Calculated properties

| crystal | symmetry | functional | result |
|---|---|---|---|
| Rb6(AsF6)F6 | R-3 | DFT-r2SCAN | As 4s projected DOS at the Fermi level (states/eV per As atom) 0.00; As 4p projected DOS at the Fermi level (states/eV per As atom) 0.001; F 2p projected DOS at the Fermi level (states/eV per F atom) 0.93 |
| EuPdGe | P21/c | r²SCAN+U | average on-site plus induced spin moment μ_s per Eu 7.06 μ_B |
| K3Cd2SbO6 | C2/m | r²SCAN shifted to the HSE06 gap | RI (long-wavelength limit) 1.86; high-frequency dielectric constant 3.44; RI at 589 nm 1.89; long-wavelength birefringence 0.067; double refraction for 589 nm light 0.075; reciprocal dispersive power 31 |
| LaAu2F8 | I422 | DFT-r2SCAN | cell volume per atom 16.6 Å³/atom |